Calculated properties

When cerium-doped β-Ga$_2$O$_3$ (C2/m) at a doping level of 6.3×10²⁰ cm⁻³ (1.67% of the gallium sites) (periodically repeated neutral dopants, site with 6 O neighbors, r2SCAN lattice constants of the pristine host, no SOC) is calculated with TASK on r2SCAN geometries (remark: the same calculation in HSE06 missed its lab check; dopant states pin the Fermi level, so the carrier count is an estimate), the E$_F$ − E$_V$ is 4.448 eV and the absorption-edge blueshift is 0.388 eV.
We ran ωB97X-D3(BJ) on the gas-phase protolysis SiH(N(CH3)2)3 + HBr → SiBr(N(CH3)2)3 + H2 and found that its Δ$_r$S(298 K, 1 bar) is -20.3 J/(mol K) and its ΣZPE(products) − ΣZPE(reactants) is -7.0 kJ mol⁻¹.
We ran DD-PBE0 on HSE06 geometries on a N-site vacancy neighboring a Li atom occupying a Ga lattice site in α-gallium(III) nitride (charge 0, spin 1/2, about Cs symmetry, nucleus: Ga with 3 N at 1.89 to 1.90 Å, 3.47 Å from the atom with the most spin) (remark: this charge is never the stable one) and found that its nuclear quadrupole coupling constant (NQCC) of gallium-69 is 84.2 MHz and its net spin within the atom's Voronoi cell is 0.154 electrons.
When the recoil ejection of MoF from the surface of monolayer of MoS$_2$ with S replaced by F at 2.9 per nm² (outward-normal kick to the whole MoF group incl. shared ligands, 3 Mo-S, 2 Mo-F and 1 F-Mo bonds to the surface, Mo 1.51 Å below the highest atom, 1.40 nm² cell, 0 K) is calculated with r2SCAN, the pre-kick mean Mo-S bond length to the surface is 2.38 angstrom, the pre-kick mean Mo-F bond length to the surface is 2.17 angstrom, the F–Mo bond length to the surface before the recoil is 2.22 angstrom, the intra-group Mo-F bond length in the unkicked structure is 2.10 angstrom, the group Bader charge q$_{Bader}$ before recoil is 0.65 e and the q(Mo) of the kicked atom (Bader partitioning, before recoil) is 1.33 e.